Simulation summary

Q: What does DD-PBE0 on HSE06 geometries give for Cr incorporated on the Si sublattice in beta-Si3N4 (charge 0, spin 1, about Cs symmetry, nucleus: N with 2 Si at 1.73 Å and 1 Cr at 1.79 Å, 1.79 Å from the atom with the most spin)?
A: The a_iso(¹⁴N) is -5.66 MHz, the axial part b of the ¹⁴N hyperfine interaction (A∥ = a_iso + 2b) is 0.61 MHz, the ¹⁴N quadrupole coupling constant e²qQ/h is -1.15 MHz and the net spin within the atom's Voronoi cell is -0.032 electrons.